DFT results

## one Y adatom on free-standing monolayer h-BN with a four-atom hole (one N and its three neighbours) whose 6 rim atoms each carry one H
rev-vdW-DF2 on r²SCAN+rVV10 geometries results
remark: not checked against measurements
barrier to pass through the sheet from where it lands: 0.70 eV
barrier to pass through the sheet from its deepest site: 0.76 eV

## the reaction cyclo[C(C(C)(CH2))CHCHC(CO)CHCH]* → cyclo[C(C(C)(CH2))CHCHCCHCH]* + CO* on Ru(10-11)
rev-vdW-DF2 results
remark: not checked against measurements
reaction energy (each species adsorbed separately): 0.09 eV

## diamond (carbon), Ga at a substitutional site, lowest-energy structure taken separately for each charge
HSE06 results
remark: a charge isn't stable at this strain
transition level above the valence band top at +2% biaxial strain in the (001) plane in the most favourable orientation (+1/0): -0.150 eV

## dipalladium silicide (space group P$\bar{6}$2m, No. 189), H bound to the Pd vacancy, the lowest of the inequivalent Pd sites, H next to 2 Pd, including the vacancy's formation, H taken from H2 gas, removed Pd referred to the pure element
PBEsol on rescaled r²SCAN geometries results
remark: not checked against measurements
solution energy (without zero-point energy): 1.86 eV
solution energy (with zero-point energy from r2SCAN): 1.89 eV